DFT results

Within LAK on r2SCAN geometries, an O atom (of a hydroxyl; neighbours Ga at 1.88 Å (which has 4 O), Zn at 1.93 Å (4 O); H at 1.005 Å; 1.0 Å from the defect) at interstitial H (charge +1; as a hydroxyl; nearest metals Ga at 2.5 Å, Zn at 2.5 Å, Zn at 2.9 Å, In at 3.1 Å and In at 3.4 Å) in amorphous InGaZnO4 of low density (5.24 g/cm³) (remark: such values missed their lab check; a learned potential made the glass) is found to have a nuclear quadrupole coupling constant C_Q of ¹⁷O of 6.56 MHz and a ηQ of 0.50.
Within rev-vdW-DF2, XeF2 adsorbed on bare C54-TiSi2(001) (coverage 0.64 per nm², reacted: split into Xe (on Ti) and 2 × F (on Ti), 2 Xe-F bonds opened) (remark: the thin slab distorts; the surface is metastable, as it has a lower form) is found to have a shortest F(adsorbate)-Ti(surface) bond length of 1.80 angstrom.
The reaction Ru(tmm)(CO)3 → Ru(tmm)(CO)2* + CO (Ru(tmm)(CO)3 = tricarbonyl(trimethylenemethane)ruthenium) on O-terminated TiN(111) with 1 ML O on the sites of the next N layer and H on 1/3 of the O atoms (0.93 nm² cell, gas at 10 Pa) was studied in transition-state theory on rev-vdW-DF2//r2SCAN+rVV10 (remark: this method missed its lab check on sticking probabilities; a structure isn't fully relaxed; an approximate top, which may be no true saddle; with estimated vibrations), where its Arrhenius activation energy at 250 °C, relative to the adsorbed state equals 1.76 eV, its log10 of the surface reaction rate constant relative to the adsorbed state, k in s⁻¹, T = 250 °C equals -4.0, its log10(k_rev/s⁻¹) at 250 °C equals 5.5 and its log10 of the reaction probability at 250 °C equals -16.5.
Within DD-r2SCAN, a defect pair of Si-site Al and an O vacancy in α-quartz SiO2 in P3_221 (in its lowest form at each charge) (remark: not checked against measurements) is found to have a lowest of the three principal elastic dipole components, charge -1, Fermi level pinned to the VBM (positive = lattice dilation) of -3.1 eV, a P2 (principal elastic dipole components ordered P1 ≤ P2 ≤ P3, positive = expansive), q = -1, EF = E_VBM of 1.7 eV and a maximum eigenvalue of the elastic dipole tensor Pij for q = -1 and EF = E_VBM (positive = expansive) of 4.3 eV.
Within B2GP-PLYP-D3(BJ)//ωB97X-D3(BJ), the gas-phase dissociative electron attachment e⁻ + Ge(CF3) → Ge + CF3⁻ (remark: not checked against measurements; an atom's spin-orbit lowering may be too small) is found to have a thermochemical reaction threshold ΔE(0 K) of 0.88 eV.
Within HISS, O interstitial in amorphous In-Ga-Zn-O (In:Ga:Zn = 4:2:3) (at a site where it rests at charge 0 as a peroxide ion, with O bonded to Ga at 1.89 Å, Zn at 2.09 Å, and O bonded to Ga at 2.05 Å, Zn at 2.25 Å, In at 2.40 Å, Fermi level at the conduction band minimum, against ½O2) (remark: a learned potential made the glass; not checked against measurements, and a related check on crystals missed; one site in one model) is found to have an energy of formation for charge state 0 of 0.82 eV and an energy of formation for charge state -2 of -1.29 eV.
the gas-phase dissociative ionization e⁻ + HfCpCl → HfCp + Cl⁺ + 2 e⁻ was studied in ωB97M-V//ωB97X-D3(BJ) (remark: not checked against measurements; a ground state's spin is unsure; spin-contaminated), where its thermochemical reaction threshold ΔE(0 K) equals 18.49 eV.
the reaction cyclo[C(CHC)CHCHCHCH]* → CHCHCHC(CH)CHC* on Ru(0001) precovered with 2.0 CN per nm² (1.02 nm² cell) was studied in harmonic transition-state theory on rev-vdW-DF2 (remark: this method missed its lab check on clean surfaces' barriers), where its 200 °C forward rate constant, log10(k/s⁻¹) equals 2.9, its 300 °C forward rate constant, log10(k/s⁻¹) equals 4.6, its 400 °C forward rate constant, log10(k/s⁻¹) equals 5.9 and its log10(k_−1/s⁻¹), reverse step, T = 300 °C equals 8.1.
a layer of atomic O on the Ru/Si-terminated CsCl-type RuSi(110) surface (5.5 O atoms/nm²) was studied in rev-vdW-DF2 (remark: this method missed its lab check on pure metals; the layer reconstructs the surface, and other reconstructions may be lower), where its mean adsorption energy per O atom (O taken from gaseous H2O minus H2, negative if exothermic) equals -0.33 eV.
An inhibitor layer of acetic acid (bound by AcOH → C2H3O* + O* + ½ H2) on clean (110) facet of Mo (1.54 nm² cell) was studied in rev-vdW-DF2//r2SCAN+rVV10 (remark: r2SCAN+rVV10 missed its lab check on layers' densities and losses; the first product reacted further), where its reaction energy per added molecule from 0 to 0.7 per nm² equals -3.70 eV, its reaction energy per added molecule from 0.7 to 1.3 per nm² equals -3.67 eV, its reaction energy per added molecule from 1.3 to 2 per nm² equals -3.59 eV, its reaction energy per added molecule from 2 to 2.6 per nm² equals -3.13 eV, its reaction energy per added molecule from 2.6 to 3.3 per nm² equals -2.75 eV and its reaction energy per added molecule from 3.3 to 3.9 per nm² equals -2.47 eV.
a polar tetragonal (P4mm) BaTiO3(001) slab between the (001) faces of two short-circuited platinum electrodes (13 cation planes thick, ending in BaO, fcc Pt strained to fit the film, abrupt single-domain model) was studied in PBEsol with a finer k-mesh on r2SCAN+rVV10 geometries (remark: the same calculation in r2SCAN+rVV10 missed its lab check; includes any change in the interface's bonding), where its change in electron Schottky barrier height on polarization reversal (P away from minus toward the electrode) equals -0.41 eV.
the reaction Al(O2CH)3(g) + e⁻ → Al(O2CH)2⁺(g) + O2CH(g) + 2e⁻ was studied in B2GP-PLYP-D3(BJ)//ωB97X-D3(BJ) (remark: not checked against measurements), where its thermochemical reaction threshold ΔE(0 K) equals 12.19 eV.
Within r2SCAN-D4//ωB97X-D3(BJ), the gas-phase ion-pair formation e⁻ + TiCpF → TiF⁺ + Cp⁻ + e⁻ (remark: not checked against measurements) is found to have a thermochemical reaction threshold ΔE(0 K) of 9.73 eV.
Within PBEsol on HSE06 geometries, the model's 17 O atoms bonded to one Si and one Sn in the amorphous SiO2 in a stack of amorphous SiO2 on rutile SnO2(101) (remark: atoms' shifts narrowly missed their lab check; one small model of the interface; includes this model's interface dipole) is found to have a mean initial-state O 1s binding-energy shift (relative to the mean line inside the rutile SnO2) of -0.75 eV, a lowest initial-state O 1s binding-energy shift (relative to the mean line inside the rutile SnO2) of -1.25 eV and a highest initial-state O 1s binding-energy shift (relative to the mean line inside the rutile SnO2) of 0.22 eV.
Within HSEsol, a defect pair of the H interstitial and the H interstitial in B1 MgO (in its lowest form at each charge) (remark: not checked against measurements) is found to have a relaxation volume in charge state 0 of 12.7 Å^3, a slope of the defect formation energy versus biaxial strain in the (001) plane (tensile positive) for charge state 0 of -192 meV/%, a dE_f/dε for uniaxial stress ∥ [110] (ε > 0 in tension, q = 0, min. over orientations) of -114 meV/% and a rate of change of the formation energy with uniaxial-stress tensile strain along [110], q = 0, highest value over orientations of -65 meV/%.
A substitutional Mg impurity in c-Si (net spin 3 μB at charge +1 and 2 μB at charge 0) was studied in HSE (remark: the spin is unsure; such values missed their lab check), where its relaxation energy in charge state +1, from the equilibrium geometry of charge state 0 equals 0.13 eV, its Huang-Rhys parameter for charge state +1, from the relaxed geometry of charge state 0 equals 5.3, its effective phonon energy ħΩ in charge state +1, along the +1/0 configuration coordinate equals 25 meV, its relaxation energy in charge state 0, from the equilibrium geometry of charge state +1 equals 0.14 eV, its Huang-Rhys parameter for charge state 0, from the relaxed geometry of charge state +1 equals 5.2 and its effective phonon energy ħΩ in charge state 0, along the +1/0 configuration coordinate equals 27 meV.
Within rev-vdW-DF2, the reaction CH3* → CH2* + H* on Si-terminated hexagonal MoSi2(10-11) (remark: not checked against measurements) is found to have a ΔrE for separately adsorbed species of -0.04 eV.
Within r2SCAN-D4//ωB97X-D3(BJ), the gas-phase dissociative ionization e⁻ + Zr(MeCp)Me(OMe) → Zr(MeCp)(OMe) + CH3⁺ + 2 e⁻ (remark: not checked against measurements) is found to have a thermochemical reaction threshold ΔE(0 K) of 12.93 eV.
Within binary-encounter-Bethe (BEB) theory on Hartree-Fock orbitals with an ωB97M-V threshold, gaseous RuCp(CO) (name: carbonyl(cyclopentadienyl)ruthenium) (remark: not checked against measurements; Hartree-Fock's electronic state may differ from DFT's) is found to have a ⟨σ_ion v⟩ for Maxwellian electrons at kT_e = 2 eV of 1e-15 m³/s, a ⟨σ_ion v⟩ for Maxwellian electrons at kT_e = 3 eV of 5.8e-15 m³/s, a ⟨σ_ion v⟩ for Maxwellian electrons at kT_e = 5 eV of 3e-14 m³/s and a ⟨σ_ion v⟩ for Maxwellian electrons at kT_e = 10 eV of 1.4e-13 m³/s.
the gas-phase reaction [Hf(SMe)4]2 → 2 Hf(SMe)4 was studied in a collision-limit estimate on PBE0-D3(BJ) (remark: not checked against measurements), where its common logarithm of an upper bound on the high-pressure-limit rate constant in s⁻¹ at 200 °C equals 0.7, its common logarithm of an upper bound on the high-pressure-limit rate constant in s⁻¹ at 300 °C equals 4.1 and its common logarithm of an upper bound on the high-pressure-limit rate constant in s⁻¹ at 400 °C equals 6.3.
rock salt Al0.83Sc0.17N whose anion sites are 12.5% O and whose cation sites are 4.17% vacant, the vacancies compensating the O (stress-free, one quasi-random Al38Sc8N42O6 cell) was studied in r2SCAN+rVV10 (remark: this method missed its lab check), where its energy relative to the wurtzite phase equals 184.3 meV per formula unit.
Within r2SCAN+rVV10, indium-doped wurtzite AlN (16.7% of cation sites) ((0001) film at -2% biaxial strain, one quasi-random Al40In8N48 cell, lowest unconstrained path found for polarization reversal in 48 formula units) is found to have a transition-state cell volume normalised by the number of cation sites of 22.01 Å^3, a c/a (TS) of 1.692 and a calculated E_gap (at the transition state) of 2.95 eV.
Within r²SCAN, an In atom (bonded to 5 O; to 6 O without the defect; 2.23 Å from the defect) at an O vacancy (charge +2; the missing O was bonded to 1 In, 1 Ga and 1 Zn; nearest metals In at 2.2 Å, Ga at 2.5 Å, Zn at 2.7 Å, Zn at 3.0 Å and Ga at 3.8 Å) in amorphous In-Ga-Zn oxide (In:Ga:Zn = 1:3:2) (remark: such values missed their lab check, which had only other elements; a learned potential made the glass; includes a lasting rearrangement of the glass) is found to have a C_Q (e²qQ/h) of ¹¹⁵In of -372 MHz and a ηQ of 0.61.
Within LAK with a full core hole on r2SCAN geometries, an O atom (of a hydroxyl; neighbours In at 2.12 Å (which has 5 O), In at 2.21 Å (6 O), Zn at 2.36 Å (5 O); H at 0.984 Å; 0.98 Å from the defect) at interstitial H (charge +1; as a hydroxyl; nearest metals Ga at 2.5 Å, In at 2.5 Å, In at 2.5 Å, Zn at 2.7 Å and In at 3.3 Å) in amorphous indium gallium zinc oxide with an atomic ratio of In:Ga:Zn = 4:1:1 (1 eV broadening, energy scale calibrated to ZnO's measured peak) (remark: not checked against measurements; a learned potential made the glass) is found to have an O K-edge σ_abs at peak 1 of 3 of 0.95 Mb, an O K-edge XAS peak cross-section (peak 2 of 3) of 1.14 Mb and an O K-edge XAS peak height (absolute cross section, 3rd of 3 peaks) of 0.63 Mb.